We ran r2SCAN+rVV10 on tetragonal praseodymium oxyiodide (#129) (calculated at 300 K) and found that its frequency at which the normalised accumulated lattice thermal conductivity reaches 50% is 59 cm⁻¹ and its frequency at which the normalised accumulated lattice thermal conductivity reaches 90% is 360 cm⁻¹. When trigonal CaMg₅Sb₄ (#164) (calculated at 300 K) is calculated with r2SCAN+rVV10, the frequency at which the normalised accumulated lattice thermal conductivity reaches 50% is 49 cm⁻¹ and the frequency at which the normalised accumulated lattice thermal conductivity reaches 90% is 106 cm⁻¹. We ran r2SCAN+rVV10 on cubic Ca₃PCl₃ (#221) (calculated at 600 K) and found that its frequency at which the normalised accumulated lattice thermal conductivity reaches 50% is 94 cm⁻¹ and its frequency at which the normalised accumulated lattice thermal conductivity reaches 90% is 216 cm⁻¹. We ran r2SCAN on tetragonal Ta₂Ir₂GaSb (#122) (calculated at 600 K) and found that its frequency at which the normalised accumulated lattice thermal conductivity reaches 50% is 66 cm⁻¹ and its frequency at which the normalised accumulated lattice thermal conductivity reaches 90% is 134 cm⁻¹. When monoclinic scandium tantalate (#14) (calculated at 600 K) is calculated with r2SCAN, the frequency at which the normalised accumulated lattice thermal conductivity reaches 50% is 86 cm⁻¹ and the frequency at which the normalised accumulated lattice thermal conductivity reaches 90% is 261 cm⁻¹. When ZnGaAlSe4 (I-4) (at 300 K) is calculated with r2SCAN, the frequency at which the normalised accumulated lattice thermal conductivity reaches 50% is 44 cm⁻¹ and the frequency at which the normalised accumulated lattice thermal conductivity reaches 90% is 85 cm⁻¹. We ran r2SCAN+U on orthorhombic V₂SiO₅ (#70) (calculated at 600 K) and found that its frequency at which the normalised accumulated lattice thermal conductivity reaches 50% is 125 cm⁻¹ and its frequency at which the normalised accumulated lattice thermal conductivity reaches 90% is 288 cm⁻¹. When cubic TbPtSb (#216) (calculated at 600 K) is calculated with r2SCAN, the frequency at which the normalised accumulated lattice thermal conductivity reaches 50% is 51 cm⁻¹ and the frequency at which the normalised accumulated lattice thermal conductivity reaches 90% is 140 cm⁻¹. When orthorhombic V₂O₃F (#38) (calculated at 600 K) is calculated with r2SCAN+U, the frequency at which the normalised accumulated lattice thermal conductivity reaches 50% is 127 cm⁻¹ and the frequency at which the normalised accumulated lattice thermal conductivity reaches 90% is 326 cm⁻¹. We ran r2SCAN on trigonal Li₁₄P₂O₃N₆ (#147) (calculated at 300 K) and found that its frequency at which the normalised accumulated lattice thermal conductivity reaches 50% is 114 cm⁻¹ and its frequency at which the normalised accumulated lattice thermal conductivity reaches 90% is 217 cm⁻¹. We ran r2SCAN on rhombohedral K₂Nd₂IrO₇ (#167) (calculated at 300 K) and found that its frequency at which the normalised accumulated lattice thermal conductivity reaches 50% is 46 cm⁻¹ and its frequency at which the normalised accumulated lattice thermal conductivity reaches 90% is 123 cm⁻¹. We ran r2SCAN on cubic AgZnMn₄Se₈ (#216) (calculated at 300 K) and found that its frequency at which the normalised accumulated lattice thermal conductivity reaches 50% is 30 cm⁻¹ and its frequency at which the normalised accumulated lattice thermal conductivity reaches 90% is 93 cm⁻¹. We ran r2SCAN on Ca2InNbO6 (P21/c) (at 300 K) and found that its frequency at which the normalised accumulated lattice thermal conductivity reaches 50% is 66 cm⁻¹ and its frequency at which the normalised accumulated lattice thermal conductivity reaches 90% is 199 cm⁻¹. We ran r2SCAN on BeCdSi2As4 (I-4) (at 600 K) and found that its frequency at which the normalised accumulated lattice thermal conductivity reaches 50% is 42 cm⁻¹ and its frequency at which the normalised accumulated lattice thermal conductivity reaches 90% is 124 cm⁻¹. We ran r2SCAN+U on inverse spinel nickel ferrite (#74) (calculated at 300 K) and found that its frequency at which the normalised accumulated lattice thermal conductivity reaches 50% is 71 cm⁻¹ and its frequency at which the normalised accumulated lattice thermal conductivity reaches 90% is 177 cm⁻¹. When wurtzite beryllium telluride (calculated at 300 K) is calculated with r2SCAN, the frequency at which the normalised accumulated lattice thermal conductivity reaches 50% is 89 cm⁻¹ and the frequency at which the normalised accumulated lattice thermal conductivity reaches 90% is 124 cm⁻¹. When monoclinic Sr₂SnO₂Se₂ (#12) (calculated at 300 K) is calculated with r2SCAN, the frequency at which the normalised accumulated lattice thermal conductivity reaches 50% is 54 cm⁻¹ and the frequency at which the normalised accumulated lattice thermal conductivity reaches 90% is 342 cm⁻¹. When monoclinic SrScO(AsO₄) (#15) (calculated at 600 K) is calculated with r2SCAN, the frequency at which the normalised accumulated lattice thermal conductivity reaches 50% is 90 cm⁻¹ and the frequency at which the normalised accumulated lattice thermal conductivity reaches 90% is 593 cm⁻¹. We ran r2SCAN on tetragonal YScV₂O₈ (#119) (calculated at 300 K) and found that its frequency at which the normalised accumulated lattice thermal conductivity reaches 50% is 87 cm⁻¹ and its frequency at which the normalised accumulated lattice thermal conductivity reaches 90% is 321 cm⁻¹. When cubic CuInCr₄Se₈ (#216) (calculated at 600 K) is calculated with r2SCAN, the frequency at which the normalised accumulated lattice thermal conductivity reaches 50% is 43 cm⁻¹ and the frequency at which the normalised accumulated lattice thermal conductivity reaches 90% is 101 cm⁻¹. When tetragonal Cu₂BeSnTe₄ (#82) (calculated at 600 K) is calculated with r2SCAN+rVV10, the frequency at which the normalised accumulated lattice thermal conductivity reaches 50% is 34 cm⁻¹ and the frequency at which the normalised accumulated lattice thermal conductivity reaches 90% is 72 cm⁻¹. We ran r2SCAN+rVV10 on CdS (R3m) (at 300 K) and found that its frequency at which the normalised accumulated lattice thermal conductivity reaches 50% is 35 cm⁻¹ and its frequency at which the normalised accumulated lattice thermal conductivity reaches 90% is 72 cm⁻¹. When AgMnIn4S8 (R3m) (at 300 K) is calculated with r2SCAN, the frequency at which the normalised accumulated lattice thermal conductivity reaches 50% is 28 cm⁻¹ and the frequency at which the normalised accumulated lattice thermal conductivity reaches 90% is 99 cm⁻¹. When thoreaulite (SnTa₂O₆) (calculated at 600 K) is calculated with r2SCAN, the frequency at which the normalised accumulated lattice thermal conductivity reaches 50% is 58 cm⁻¹ and the frequency at which the normalised accumulated lattice thermal conductivity reaches 90% is 399 cm⁻¹.